Relaxed structures from a DFT study of S on Si's site next to a vacancy of Si in Si (Fd-3m)

They can include metastable forms and reference structures, such as a clean host or a free molecule. Learned potentials proposed many of the starting structures, and made any amorphous part.

A periodic cell (SSi254, charge +1, net moment 1 μB), relaxed in HSE06:
255
Lattice="-10.8781 10.8781 10.8781 10.8781 -10.8781 10.8781 10.8781 10.8781 -10.8781" pbc="T T T"
Si 10.879 8.165 -8.161
Si 8.162 10.885 -8.16
Si 6.808 9.522 -6.798
Si 10.87 5.441 -5.436
Si 16.31 5.44 -5.44
Si 8.166 8.162 -5.438
Si 5.444 10.881 -5.444
Si 8.145 13.6 -5.424
Si 5.441 16.305 -5.424
Si 9.515 4.074 -4.076
Si 6.806 6.796 -4.082
Si 12.235 6.802 -4.08
Si 9.525 9.523 -4.077
Si 6.795 12.235 -4.07
Si 4.076 14.954 -4.07
Si 8.155 5.436 -2.713
Si 13.594 5.438 -2.724
Si 5.447 8.163 -2.727
Si 10.883 8.163 -2.714
Si 8.164 10.881 -2.718
Si 5.439 13.599 -2.711
Si 2.722 16.324 -2.718
Si 4.079 1.362 -1.356
Si 14.959 1.362 -1.36
Si 6.791 4.071 -1.357
Si 12.237 4.069 -1.37
Si 17.675 4.078 -1.373
Si 4.088 6.793 -1.376
Si 9.521 6.798 -1.36
Si 6.809 9.517 -1.363
Si 4.08 12.24 -1.361
Si 1.361 4.102 -1.342
Si 6.775 14.934 -1.304
Si 0.002 0.014 0.004
Si 5.439 0.002 -0.001
Si 10.877 0.012 0.022
Si 16.318 0.001 -0.001
Si 2.711 2.727 0.005
Si 8.155 2.71 -0.007
Si 13.598 2.721 -0.001
Si 5.426 5.44 0.007
Si 10.881 5.434 -0.006
Si 2.748 8.205 -0.045
Si 8.162 8.157 0.001
Si 0.046 10.908 -0.045
Si 5.458 10.889 -0.011
Si 2.729 13.617 -0.01
Si 8.164 13.588 0.025
Si -0.002 16.322 0.001
Si 5.429 16.323 0.025
Si 1.387 6.866 1.309
Si -1.293 9.546 1.309
Si 4.108 9.527 1.344
Si 1.367 12.267 1.344
Si 9.512 -1.351 1.374
Si 14.968 -1.357 1.371
Si 20.395 -1.354 1.355
Si 4.075 -1.348 1.364
Si 1.346 1.387 1.377
Si 6.778 1.376 1.363
Si 12.24 1.371 1.371
Si 17.68 1.365 1.356
Si 4.028 4.114 1.372
Si 9.518 4.074 1.352
Si 14.961 4.084 1.356
Si 6.799 6.796 1.358
Si 12.243 6.799 1.355
Si 9.522 9.522 1.357
Si 6.805 12.231 1.375
Si 4.072 14.965 1.375
Si 1.362 17.682 1.357
S 0.086 8.246 2.621
Si 5.43 -2.708 2.726
Si 10.877 -2.72 2.725
Si 16.326 -2.719 2.725
Si 2.708 0.019 2.722
Si 8.143 0.016 2.725
Si 13.596 -0.001 2.722
Si 5.405 2.748 2.722
Si 10.878 2.729 2.725
Si 16.31 2.713 2.713
Si -0.026 2.759 2.733
Si 8.158 5.435 2.716
Si 13.604 5.443 2.718
Si 5.442 8.158 2.718
Si 10.884 8.161 2.717
Si 2.746 10.906 2.673
Si 8.163 10.87 2.729
Si -0.002 13.601 2.718
Si 5.44 13.6 2.72
Si 2.71 16.323 2.729
Si 2.649 5.491 2.755
Si -2.669 10.809 2.755
Si 1.391 9.551 4.021
Si 4.073 -4.072 4.084
Si 9.517 -4.079 4.084
Si 12.236 -1.36 4.08
Si 1.357 -1.35 4.082
Si 6.77 -1.329 4.084
Si -1.37 1.374 4.085
Si 4.004 1.434 4.085
Si 9.513 1.369 4.08
Si 14.954 1.357 4.079
Si 6.789 4.086 4.078
Si 12.24 4.089 4.08
Si 17.66 4.064 4.092
Si 1.139 4.279 4.112
Si 4.075 6.807 4.08
Si 9.52 6.799 4.074
Si -3.881 9.298 4.112
Si 6.8 9.512 4.085
Si -1.352 12.235 4.08
Si 4.083 12.242 4.084
Si -4.074 14.949 4.078
Si 1.352 14.96 4.085
Si -1.36 17.679 4.074
Si 2.718 -2.71 5.446
Si 8.144 -2.707 5.433
Si 13.602 -2.722 5.433
Si -0.004 0.013 5.438
Si 5.393 0.048 5.436
Si 10.875 0.005 5.433
Si 8.151 2.726 5.44
Si 13.6 2.726 5.434
Si 2.601 2.839 5.424
Si 5.429 5.441 5.442
Si 10.881 5.447 5.44
Si 2.677 8.137 5.42
Si 8.159 8.151 5.442
Si -5.32 10.76 5.424
Si -0.023 10.836 5.42
Si 5.433 10.871 5.436
Si -2.718 13.589 5.442
Si 2.711 13.593 5.436
Si 8.159 13.592 5.438
Si -5.433 16.311 5.44
Si -0.355 5.739 5.455
Si -2.42 7.805 5.455
Si 6.794 -4.073 6.794
Si 12.244 -4.085 6.788
Si 9.512 -1.353 6.788
Si 14.965 -1.36 6.787
Si 4.078 -1.343 6.806
Si 1.342 1.392 6.793
Si 6.783 1.371 6.798
Si 12.236 1.369 6.787
Si -1.414 4.124 6.812
Si 4.046 4.097 6.793
Si 9.514 4.087 6.796
Si -4.036 6.745 6.812
Si 1.278 6.822 6.793
Si 6.793 6.796 6.802
Si 12.242 6.806 6.801
Si -1.337 9.437 6.793
Si -6.768 9.501 6.793
Si 4.049 9.52 6.781
Si 9.521 9.516 6.798
Si -4.063 12.206 6.793
Si 1.36 12.209 6.781
Si 6.795 12.233 6.796
Si -6.788 14.943 6.798
Si 4.073 14.955 6.796
Si 8.155 -5.442 8.143
Si 10.88 -2.717 8.136
Si 13.612 0.015 8.132
Si -0.013 2.753 8.147
Si 2.68 5.453 8.139
Si -5.407 8.147 8.147
Si 5.419 8.156 8.145
Si -2.707 10.839 8.139
Si -0.004 13.578 8.145
Si 10.884 -8.149 8.166
Si 13.6 -5.444 8.152
Si 5.448 -2.713 8.166
Si 2.712 0.021 8.153
Si 8.153 0.003 8.152
Si 5.419 2.729 8.153
Si 10.882 2.729 8.151
Si -2.753 5.407 8.236
Si 8.155 5.436 8.165
Si 0.022 8.182 8.224
Si 10.881 8.164 8.164
Si -8.139 10.872 8.153
Si 2.716 10.875 8.167
Si 8.157 10.875 8.154
Si -5.431 13.579 8.153
Si 5.435 13.595 8.151
Si 4.078 -4.077 9.512
Si 9.52 -4.077 9.491
Si 1.367 -1.351 9.521
Si 6.821 -1.357 9.536
Si 12.251 -1.346 9.47
Si -1.362 1.376 9.514
Si 4.081 1.36 9.522
Si 9.511 1.37 9.503
Si 1.352 4.087 9.521
Si 6.79 4.073 9.521
Si 12.236 4.09 9.515
Si -6.783 6.798 9.514
Si -1.363 6.797 9.541
Si 4.057 6.801 9.508
Si 9.516 6.802 9.518
Si -9.51 9.526 9.521
Si -4.073 9.512 9.521
Si 6.787 9.518 9.508
Si -1.359 12.216 9.508
Si 1.376 9.536 9.565
Si 8.154 -8.155 10.863
Si 5.442 -5.443 10.863
Si 10.849 -5.408 10.893
Si 2.732 -2.717 10.883
Si 8.188 -2.748 10.893
Si 0.004 0.01 10.874
Si 5.445 -0.008 10.884
Si 2.721 2.72 10.878
Si 8.159 2.707 10.885
Si 0.002 5.44 10.895
Si 5.428 5.436 10.871
Si -8.15 8.163 10.874
Si -2.72 8.162 10.895
Si 2.73 8.158 10.9
Si 8.152 8.162 10.873
Si 9.496 -6.788 12.242
Si 6.809 -4.101 12.242
Si 1.371 1.356 12.242
Si 4.094 4.059 12.241
Si 9.515 4.081 12.236
Si 6.793 6.799 12.231
Si 4.105 -1.372 12.255
Si 6.833 1.31 12.25
Si -1.354 4.077 12.253
Si -4.082 6.806 12.253
Si 1.367 6.793 12.252
Si 8.118 -5.479 13.601
Si 5.477 -2.745 13.612
Si 2.738 -0.011 13.6
Si 0.01 2.712 13.605
Si 5.466 2.686 13.601
Si -2.721 5.439 13.605
Si 2.734 5.424 13.603
Si 8.154 5.439 13.594
Si 4.093 -4.089 14.964
Si 1.369 -1.361 14.96
Si 4.153 1.286 14.963
Si -1.354 1.355 14.962
Si -4.08 4.079 14.963
Si 1.39 4.051 14.962
Si 4.087 6.794 14.958
Si 2.732 -2.723 16.316
Si 0.008 0 16.324
Si 2.766 2.675 16.314
Si 0.012 5.425 16.311
Si 1.375 1.359 17.685
Si -1.355 4.075 17.672
Si -1.358 1.36 20.39

A periodic cell (SSi254), relaxed in r2SCAN:
255
Lattice="-10.8885 10.8885 10.8885 10.8885 -10.8885 10.8885 10.8885 10.8885 -10.8885" pbc="T T T"
Si 9.535 9.53 -9.531
Si 10.87 8.157 -8.157
Si 9.514 6.798 -6.798
Si 14.928 6.768 -6.768
Si 12.231 9.488 -6.771
Si 5.441 5.412 -5.412
Si 10.887 5.442 -5.442
Si 16.339 5.43 -5.43
Si 8.158 8.174 -5.448
Si 13.602 8.152 -5.406
Si 9.524 4.087 -4.088
Si 14.967 4.073 -4.073
Si 6.799 6.814 -4.09
Si 12.237 6.793 -4.061
Si 9.524 9.526 -4.08
Si 6.806 12.25 -4.092
Si 4.082 14.982 -4.077
Si 4.115 4.017 -4.017
Si 10.871 2.719 -2.719
Si 16.336 2.714 -2.714
Si 2.741 5.413 -2.708
Si 13.607 5.434 -2.709
Si 8.179 5.475 -2.737
Si 5.434 8.17 -2.728
Si 10.889 8.175 -2.712
Si 8.163 10.893 -2.723
Si 5.444 13.61 -2.728
Si 2.722 16.355 -2.706
Si 5.523 2.647 -2.647
Si 9.487 1.369 -1.37
Si 14.965 1.355 -1.355
Si 6.842 4.119 -1.378
Si 12.237 4.077 -1.357
Si 4.088 6.802 -1.36
Si 9.53 6.818 -1.356
Si 14.972 6.801 -1.357
Si 6.801 9.528 -1.366
Si 4.078 12.245 -1.375
Si 1.365 14.97 -1.365
Si 1.474 3.984 -1.325
Si 4.661 1.069 -1.066
Si 0.023 -0.003 0.003
Si 10.853 0.011 -0.012
Si 16.329 -0.006 0.006
Si 2.949 2.57 -0.018
Si 8.134 2.737 0.003
Si 13.599 2.716 0.003
Si 0.064 5.39 -0.007
Si 5.452 5.443 -0.001
Si 10.881 5.446 0.003
Si 16.336 5.437 0
Si 2.721 8.167 -0.008
Si 8.161 8.173 0.003
Si 5.444 10.89 -0.001
Si 2.724 13.604 -0.007
Si 5.438 16.324 -0.003
Si 2.7 19.011 0.049
Si 6.53 1.414 1.116
Si 9.438 -1.323 1.322
Si 1.438 1.337 1.324
Si 14.962 -1.369 1.368
Si 12.227 1.356 1.358
Si 17.696 1.361 1.353
Si -1.328 4.06 1.355
Si 4.082 4.095 1.375
Si 9.515 4.084 1.358
Si 14.966 4.078 1.357
Si 1.361 6.808 1.357
Si 6.803 6.809 1.364
Si 12.246 6.807 1.36
Si 4.085 9.527 1.359
Si 9.526 9.532 1.362
Si 1.364 12.244 1.353
Si 6.815 12.247 1.37
Si 4.086 14.959 1.361
Si 1.343 17.66 1.4
S 3.998 -1.454 1.454
Si 7.989 0.077 2.552
Si 10.831 -2.69 2.69
Si 16.326 -2.733 2.733
Si 13.594 0 2.721
Si 19.058 0.002 2.716
Si 0.049 2.692 2.712
Si 10.864 2.719 2.718
Si 16.33 2.716 2.715
Si 5.468 2.757 2.711
Si -2.703 5.426 2.715
Si 8.166 5.449 2.726
Si 13.603 5.439 2.717
Si 2.721 5.459 2.718
Si -0.002 8.167 2.717
Si 5.449 8.172 2.729
Si 10.886 8.172 2.722
Si 2.724 10.887 2.72
Si 8.186 10.893 2.744
Si 0 13.6 2.713
Si 5.449 13.606 2.728
Si 2.713 16.294 2.736
Si 5.379 -2.763 2.762
Si 2.7 -0.049 2.765
Si 6.764 -1.315 4.025
Si 9.43 1.353 4.004
Si 9.517 -4.073 4.073
Si 14.965 -4.103 4.102
Si 12.217 -1.363 4.067
Si 17.691 -1.356 4.076
Si -1.347 1.359 4.073
Si 4.12 1.355 4.054
Si 14.962 1.364 4.081
Si 1.369 4.086 4.077
Si 6.803 4.101 4.1
Si 12.236 4.078 4.08
Si 17.696 4.073 4.071
Si -1.36 6.802 4.078
Si 4.08 6.814 4.089
Si 9.529 6.81 4.086
Si 14.969 6.799 4.075
Si 1.358 9.529 4.081
Si 6.817 9.53 4.096
Si -1.358 12.245 4.071
Si 4.084 12.245 4.087
Si 1.349 14.949 4.095
Si 10.886 -5.442 5.441
Si 8.133 -2.709 5.401
Si 13.591 -2.727 5.437
Si 10.83 0.008 5.392
Si 16.326 0.002 5.438
Si -2.716 2.722 5.436
Si 2.722 2.705 5.421
Si 8.16 2.727 5.438
Si 13.601 2.729 5.446
Si 0 5.442 5.44
Si 10.889 5.448 5.446
Si 16.332 5.435 5.429
Si -2.723 8.161 5.439
Si 2.714 8.171 5.449
Si -5.437 10.889 5.446
Si -0.007 10.885 5.442
Si -2.71 13.625 5.413
Si -0.004 0.005 5.453
Si 5.438 0.003 5.452
Si 5.444 5.459 5.453
Si 8.185 8.173 5.462
Si 5.448 10.889 5.451
Si 2.719 13.598 5.454
Si 9.559 -6.818 6.818
Si 6.811 -4.08 6.798
Si 12.258 -4.105 6.813
Si 4.086 -1.361 6.817
Si 9.508 -1.365 6.781
Si 14.959 -1.361 6.793
Si 1.365 1.364 6.807
Si 6.807 1.365 6.807
Si 12.216 1.358 6.773
Si -1.362 4.086 6.804
Si 4.082 4.077 6.795
Si 9.527 4.084 6.802
Si -4.085 6.788 6.787
Si 1.348 6.808 6.81
Si 6.807 6.817 6.815
Si 12.258 6.811 6.802
Si -1.373 9.53 6.804
Si 4.078 9.531 6.81
Si 9.561 9.533 6.828
Si 1.348 12.245 6.811
Si -4.047 12.265 6.77
Si 6.814 12.253 6.806
Si 10.883 -2.733 8.149
Si 13.59 0.001 8.144
Si -5.419 8.177 8.131
Si 10.944 -8.183 8.183
Si 8.183 -5.45 8.16
Si 5.449 -2.728 8.171
Si 2.724 0.007 8.172
Si 8.166 -0.005 8.162
Si -0.002 2.728 8.165
Si 5.444 2.727 8.166
Si 10.886 2.723 8.16
Si -2.728 5.45 8.161
Si 2.713 5.442 8.158
Si 8.173 5.452 8.166
Si -0.025 8.17 8.17
Si 5.442 8.173 8.172
Si 10.938 8.176 8.196
Si -2.754 10.884 8.151
Si 2.711 10.885 8.173
Si 8.18 10.893 8.17
Si -7.938 10.906 8.32
Si 9.551 -9.528 9.528
Si 6.814 -6.807 9.524
Si 9.562 -4.117 9.528
Si 1.364 -1.353 9.533
Si 6.815 -1.37 9.53
Si 12.242 -1.364 9.514
Si -1.362 1.365 9.527
Si 4.078 1.375 9.532
Si 9.527 1.361 9.523
Si -4.082 4.081 9.523
Si 1.328 4.115 9.53
Si 6.806 4.092 9.527
Si -6.768 6.834 9.533
Si 4.073 6.807 9.524
Si 9.541 6.816 9.529
Si -1.458 6.883 9.535
Si 1.339 9.53 9.532
Si 6.808 9.535 9.527
Si -4.356 9.77 9.475
Si -9.45 9.564 9.551
Si -2.897 8.334 10.811
Si 8.18 -8.171 10.884
Si 2.724 -2.721 10.89
Si 8.186 -2.745 10.884
Si -0.001 0.007 10.892
Si 5.445 0.001 10.887
Si 10.887 -0.004 10.881
Si -2.723 2.726 10.893
Si 2.702 2.744 10.887
Si 8.163 2.722 10.884
Si 10.885 5.435 10.883
Si -0.058 5.495 10.88
Si 5.438 5.45 10.886
Si 2.706 8.167 10.888
Si 8.169 8.172 10.886
Si 6.816 -4.096 12.247
Si 4.085 -1.36 12.25
Si 9.525 -1.363 12.245
Si 6.801 1.365 12.248
Si 4.07 4.095 12.249
Si 6.802 6.812 12.244
Si -4.125 6.863 12.203
Si 1.354 1.375 12.253
Si -1.38 4.107 12.253
Si 9.524 4.08 12.251
Si 1.329 6.821 12.251
Si 5.449 -2.729 13.605
Si 2.721 0.008 13.61
Si 8.161 -0.003 13.604
Si -0.005 2.739 13.621
Si 5.434 2.728 13.606
Si 8.158 5.448 13.603
Si -2.756 5.487 13.597
Si 2.703 5.451 13.615
Si 1.361 -1.357 14.969
Si 6.803 -1.364 14.968
Si -1.326 1.36 15.006
Si 4.088 1.359 14.975
Si -4.078 4.089 14.968
Si 1.37 4.076 14.993
Si 6.799 4.089 14.962
Si 2.721 -2.718 16.319
Si -2.705 2.728 16.338
Si 0.064 0.007 16.388
Si 2.741 2.707 16.364
Si 4.083 -1.375 17.683
Si 1.475 1.324 17.793

A periodic cell (SSi254, net moment 2 μB), relaxed in r2SCAN:
255
Lattice="-10.8885 10.8885 10.8885 10.8885 -10.8885 10.8885 10.8885 10.8885 -10.8885" pbc="T T T"
Si 10.888 8.17 -8.166
Si 8.167 10.894 -8.166
Si 9.527 6.806 -6.805
Si 5.441 5.442 -5.442
Si 10.888 5.446 -5.439
Si 16.329 5.443 -5.442
Si 8.166 8.168 -5.444
Si 8.155 13.61 -5.433
Si 5.443 16.322 -5.434
Si 4.081 4.08 -4.078
Si 14.97 4.079 -4.079
Si 6.806 6.803 -4.084
Si 12.255 6.805 -4.076
Si 9.53 9.528 -4.084
Si 6.803 12.244 -4.081
Si 16.333 2.724 -2.715
Si 2.715 5.444 -2.716
Si 8.164 5.442 -2.719
Si 13.619 5.444 -2.713
Si 5.447 8.17 -2.725
Si 10.889 8.167 -2.721
Si 8.169 10.888 -2.723
Si 5.445 13.612 -2.724
Si 2.722 16.337 -2.723
Si 4.079 1.365 -1.358
Si 6.8 4.079 -1.36
Si 12.251 4.071 -1.37
Si 4.088 6.801 -1.366
Si 9.529 6.803 -1.361
Si 6.813 9.525 -1.364
Si 4.087 12.254 -1.365
Si 6.803 14.97 -1.355
Si 1.355 4.108 -1.328
Si -0.001 0.004 0.002
Si 16.333 0.006 0.001
Si 2.713 2.724 0.008
Si 8.165 2.713 -0.009
Si 13.615 2.724 0.001
Si 5.438 5.444 0.006
Si 10.89 5.437 -0.005
Si -0.038 5.466 0.044
Si 2.745 8.203 -0.023
Si 8.169 8.164 0.001
Si 0.035 10.913 -0.024
Si 5.46 10.899 -0.01
Si 2.732 13.627 -0.01
Si -0.003 16.337 0.001
Si 1.386 6.854 1.335
Si -1.312 9.554 1.335
Si 4.082 -1.357 1.36
Si 9.522 -1.359 1.359
Si 14.97 -1.36 1.358
Si 20.411 -1.359 1.359
Si 1.35 1.368 1.372
Si 6.791 1.37 1.359
Si 12.25 1.36 1.358
Si 17.695 1.372 1.365
Si -1.398 4.138 1.445
Si 4.05 4.108 1.367
Si 9.526 4.077 1.355
Si 14.982 4.086 1.365
Si 6.808 6.802 1.361
Si 12.251 6.801 1.359
Si 4.111 9.537 1.352
Si 9.53 9.528 1.361
Si 1.37 12.277 1.352
Si 6.814 12.253 1.363
Si 4.086 14.981 1.363
Si 1.361 17.697 1.361
S 0.075 8.243 2.648
Si 5.442 -2.72 2.721
Si 16.331 -2.721 2.721
Si 2.719 0.004 2.723
Si 8.158 0.006 2.72
Si 13.612 0.003 2.722
Si -0.007 2.737 2.729
Si 5.424 2.737 2.724
Si 10.888 2.721 2.72
Si 16.345 2.735 2.732
Si 8.168 5.439 2.722
Si 13.615 5.446 2.723
Si 5.451 8.166 2.723
Si 10.891 8.166 2.723
Si 2.745 10.912 2.686
Si 8.169 10.888 2.725
Si -0.002 13.617 2.723
Si 5.447 13.614 2.719
Si 2.72 16.336 2.725
Si 2.678 5.466 2.759
Si -2.701 10.845 2.758
Si -2.625 5.54 2.911
Si 1.387 9.554 4.034
Si 4.083 -4.08 4.086
Si 9.527 -4.083 4.082
Si 1.362 -1.359 4.088
Si 6.798 -1.354 4.083
Si 12.249 -1.361 4.08
Si 17.694 -1.36 4.08
Si -1.367 1.37 4.088
Si 4.063 1.378 4.088
Si 9.524 1.362 4.081
Si 14.976 1.366 4.081
Si -4.064 4.103 4.089
Si 1.276 4.138 4.12
Si 6.801 4.083 4.084
Si 12.25 4.085 4.079
Si 4.086 6.807 4.082
Si 9.528 6.806 4.083
Si -4.029 9.444 4.119
Si 6.808 9.528 4.086
Si -1.36 12.253 4.082
Si 4.088 12.256 4.088
Si -4.084 14.968 4.084
Si 1.36 14.975 4.086
Si -0.19 5.54 5.347
Si 8.16 -2.722 5.442
Si 13.609 -2.724 5.441
Si -0.001 0.005 5.443
Si 5.434 0.009 5.445
Si 10.885 -0.001 5.441
Si 16.333 0 5.441
Si 8.164 2.72 5.446
Si 13.61 2.723 5.441
Si 2.69 2.754 5.434
Si 5.441 5.441 5.448
Si 10.89 5.445 5.444
Si -2.628 7.98 5.35
Si 2.678 8.13 5.423
Si 8.168 8.167 5.45
Si -0.037 10.845 5.423
Si -5.414 10.858 5.434
Si 5.439 10.883 5.444
Si -2.726 13.608 5.448
Si 2.716 13.605 5.444
Si 8.164 13.608 5.447
Si 2.727 -2.72 5.452
Si 1.276 6.769 6.749
Si 9.526 -6.805 6.809
Si 6.804 -4.083 6.809
Si 12.249 -4.086 6.802
Si 4.091 -1.359 6.818
Si 9.523 -1.361 6.802
Si 14.974 -1.363 6.797
Si 1.357 1.372 6.804
Si 6.801 1.36 6.81
Si 12.247 1.364 6.797
Si -1.367 4.102 6.786
Si 4.068 4.085 6.804
Si 9.524 4.086 6.804
Si 14.965 4.082 6.807
Si -4.064 6.799 6.786
Si 6.801 6.805 6.806
Si 12.25 6.809 6.804
Si -1.397 9.444 6.751
Si -6.795 9.524 6.803
Si 4.05 9.523 6.781
Si 9.527 9.534 6.812
Si -4.082 12.236 6.803
Si 1.355 12.217 6.781
Si 6.801 12.249 6.81
Si -1.362 14.968 6.806
Si 2.69 5.455 8.135
Si -2.712 10.858 8.135
Si 10.886 -8.152 8.186
Si 8.162 -5.447 8.17
Si 5.458 -2.723 8.186
Si 10.887 -2.722 8.16
Si 2.721 0.006 8.166
Si 8.166 -0.005 8.172
Si 13.62 0.01 8.15
Si -0.01 2.735 8.154
Si 5.437 2.724 8.165
Si 10.891 2.726 8.163
Si -2.733 5.433 8.167
Si 8.164 5.443 8.169
Si -5.432 8.157 8.153
Si -0.006 8.16 8.151
Si 5.424 8.165 8.152
Si 10.889 8.169 8.168
Si -8.161 10.888 8.165
Si 2.713 10.881 8.165
Si 8.165 10.897 8.176
Si -5.443 13.604 8.165
Si -0.002 13.591 8.152
Si 9.522 -9.511 9.547
Si 6.806 -6.803 9.542
Si 4.099 -4.087 9.547
Si 9.528 -4.081 9.524
Si 1.363 -1.36 9.528
Si 12.258 -1.352 9.5
Si -1.359 1.366 9.523
Si 4.086 1.358 9.531
Si 9.523 1.368 9.521
Si 1.357 4.086 9.517
Si 6.801 4.079 9.529
Si 12.247 4.092 9.524
Si -6.801 6.808 9.523
Si -1.366 6.8 9.519
Si 4.063 6.801 9.511
Si 9.524 6.808 9.527
Si -9.527 9.531 9.528
Si -4.081 9.524 9.517
Si 1.35 9.517 9.521
Si 6.792 9.53 9.519
Si -1.366 12.231 9.511
Si 4.079 12.247 9.524
Si 6.829 -1.366 9.56
Si 8.176 -8.135 10.92
Si 5.475 -5.433 10.92
Si 8.187 -2.758 10.932
Si 2.726 -2.722 10.891
Si 0 0.003 10.887
Si 5.446 -0.008 10.897
Si -2.719 2.723 10.889
Si 2.721 2.724 10.884
Si 8.166 2.717 10.894
Si -5.444 5.448 10.889
Si -0.001 5.446 10.884
Si 5.434 5.444 10.88
Si -8.165 8.167 10.886
Si -2.721 8.166 10.883
Si 2.719 8.166 10.884
Si 8.158 8.169 10.883
Si -5.444 10.888 10.883
Si -0.001 10.886 10.884
Si 1.364 1.36 12.249
Si -1.358 4.085 12.249
Si 4.091 4.071 12.248
Si 9.524 4.087 12.249
Si -4.082 6.809 12.249
Si 1.362 6.801 12.248
Si 6.798 6.805 12.244
Si 6.861 -4.119 12.334
Si 4.089 -1.371 12.26
Si 6.829 1.329 12.255
Si 5.459 -2.728 13.617
Si 2.726 -0.002 13.611
Si 0.002 2.721 13.61
Si 5.458 2.703 13.612
Si -2.722 5.445 13.609
Si 2.727 5.437 13.609
Si 8.161 5.446 13.611
Si -0.001 8.166 13.608
Si 4.092 -4.088 14.977
Si 1.363 -1.359 14.976
Si 4.099 1.342 14.976
Si -1.359 1.362 14.975
Si -4.082 4.085 14.974
Si 1.367 4.077 14.972
Si 4.083 6.803 14.97
Si 2.727 -2.722 16.331
Si 0.002 0.006 16.341
Si 2.73 2.713 16.334
Si -0.001 5.44 16.331
Si 1.363 1.37 17.707
